Computed values

Within r2SCAN+rVV10, SiH(NMe2)3 adsorbed on bare Rh(111) (coverage 1.01 per nm², intact) (remark: partly dissociated, with a bond stretched by over 18%; at best metastable, as a reacted form is lower in r2SCAN+rVV10) is found to have a length of the shortest adsorbate-to-surface Si-Rh bond of 2.29 Å, a length of the shortest adsorbate-to-surface N-Rh bond of 2.10 Å, a length of the shortest adsorbate-to-surface H-Rh bond of 1.69 Å, a maximum change in Si–N bond length upon adsorption of 0.309 Å, a maximum change in Si–H bond length upon adsorption of 0.249 Å and a maximum change in C–N bond length upon adsorption of 0.024 Å. SiI adsorbed on Si-terminated MnP-type RhSi(011) (axes b < a < c) was studied in rev-vdW-DF2 (remark: some starts fell apart, so it may be short-lived), where its d(Si_ads–Rh_surf), shortest equals 2.42 Å, its shortest bond from adsorbate Si to surface Si equals 2.50 Å and its Si–I bond length in the adsorbate equals 2.49 Å. adsorbed Si atom on RhAl(110) with mixed Al–Rh termination was studied in rev-vdW-DF2, where its d(Si_ads–Rh_surf), shortest equals 2.30 Å and its d(Si_ads–Al_surf), shortest equals 2.82 Å.